DFT results

Formula; Symmetry; Case; Method; Result
Ca2CuO2Br2; I4/mmm, No. 139; 300 K; r2SCAN+rVV10; "median v_g of heat-carrying phonons along the direction of lowest κ 1.0 km/s; median heat-carrier lifetime in the least thermally conductive direction 8.2 ps"
Mo2Te3Se; P-6m2; at 300 K; r2SCAN+rVV10; "median v_g of heat-carrying phonons along the direction of lowest κ 1.3 km/s; median heat-carrier lifetime in the least thermally conductive direction 140 ps"
Tl3Sc3PaS8; R-3m, No. 166; 300 K; r2SCAN+rVV10; "median velocity of phonons carrying heat along the best-conducting direction 1.2 km/s; τ_median of heat carriers along the axis of largest κ 4.9 ps"
RbPbIO6; P6_322, No. 182; 300 K; DFT (r2SCAN); "median velocity of phonons carrying heat along the best-conducting direction 1.7 km/s; τ_median of heat carriers along the axis of largest κ 12 ps"
NiO2; P63mc; at 600 K; r2SCAN+U+rVV10; "median v_g of heat-carrying phonons along the direction of lowest κ 1.5 km/s; median heat-carrier lifetime in the least thermally conductive direction 13 ps"
Al5O3N3; Pmm2, No. 25; 600 K; DFT (r2SCAN); "median velocity of phonons carrying heat along the best-conducting direction 4.4 km/s; τ_median of heat carriers along the axis of largest κ 6.5 ps"
SrV2O5; Pmmn, No. 59; 300 K; r2SCAN+U; "median v_g of heat-carrying phonons along the direction of lowest κ 2.2 km/s; median heat-carrier lifetime in the least thermally conductive direction 11 ps"
MnSbSe4; P2/m, No. 10; 600 K; r2SCAN+rVV10; "median velocity of phonons carrying heat along the best-conducting direction 1.8 km/s; τ_median of heat carriers along the axis of largest κ 6.1 ps"
Y4O4S3; Amm2, No. 38; 600 K; DFT (r2SCAN); "median velocity of phonons carrying heat along the best-conducting direction 2.2 km/s; τ_median of heat carriers along the axis of largest κ 2.2 ps"
Mn5O9F; P1, No. 1; 300 K; r2SCAN+U+rVV10; "median v_g of heat-carrying phonons along the direction of lowest κ 1.6 km/s; median heat-carrier lifetime in the least thermally conductive direction 32 ps"
SrBi3CuS6; Pmc2_1, No. 26; 300 K; DFT (r2SCAN); "median velocity of phonons carrying heat along the best-conducting direction 1.3 km/s; τ_median of heat carriers along the axis of largest κ 5.6 ps"
BaGe(AsO4)2; C2/m, No. 12; 300 K; DFT (r2SCAN); "median v_g of heat-carrying phonons along the direction of lowest κ 1.7 km/s; median heat-carrier lifetime in the least thermally conductive direction 4.9 ps"
Mg2OS; Pmmn, No. 59; 600 K; DFT (r2SCAN); "median v_g of heat-carrying phonons along the direction of lowest κ 3.2 km/s; median heat-carrier lifetime in the least thermally conductive direction 2.4 ps"
AlTe; C2/m, No. 12; 300 K; r2SCAN+rVV10; "median velocity of phonons carrying heat along the best-conducting direction 1.4 km/s; τ_median of heat carriers along the axis of largest κ 28 ps"
BaFeRhO6; P312; at 300 K; r2SCAN+U; "median velocity of phonons carrying heat along the best-conducting direction 2.1 km/s; τ_median of heat carriers along the axis of largest κ 7.2 ps"
NdYbS3; Cmcm; at 300 K; DFT (r2SCAN); "median velocity of phonons carrying heat along the best-conducting direction 1.8 km/s; τ_median of heat carriers along the axis of largest κ 8.3 ps"
GaS; R3m, No. 160; 600 K; r2SCAN+rVV10; "median v_g of heat-carrying phonons along the direction of lowest κ 1.5 km/s; median heat-carrier lifetime in the least thermally conductive direction 39 ps"
Ba2Cu3O5; Cmmm, No. 65; 300 K; DFT (r2SCAN); "median v_g of heat-carrying phonons along the direction of lowest κ 1.7 km/s; median heat-carrier lifetime in the least thermally conductive direction 7.0 ps"
Li3Ga(BO3)2; P-1, No. 2; 600 K; DFT (r2SCAN); "median velocity of phonons carrying heat along the best-conducting direction 2.9 km/s; τ_median of heat carriers along the axis of largest κ 3.1 ps"
NaTm(SO4)2; P2_1/m, No. 11; 300 K; DFT (r2SCAN); "median v_g of heat-carrying phonons along the direction of lowest κ 1.3 km/s; median heat-carrier lifetime in the least thermally conductive direction 14 ps"
BaEr2Se4; Pnma; at 300 K; r2SCAN+rVV10; "median velocity of phonons carrying heat along the best-conducting direction 1.3 km/s; τ_median of heat carriers along the axis of largest κ 11 ps"
Pb2OClF; Cmme, No. 67; 300 K; DFT (r2SCAN); "median velocity of phonons carrying heat along the best-conducting direction 1.4 km/s; τ_median of heat carriers along the axis of largest κ 5.1 ps"
SrCoOSe; P6_3mc, No. 186; 600 K; DFT (r2SCAN); "median velocity of phonons carrying heat along the best-conducting direction 1.6 km/s; τ_median of heat carriers along the axis of largest κ 5.1 ps"
BaGd2S4; Pnma, No. 62; 600 K; r2SCAN+rVV10; "median velocity of phonons carrying heat along the best-conducting direction 1.8 km/s; τ_median of heat carriers along the axis of largest κ 5.1 ps"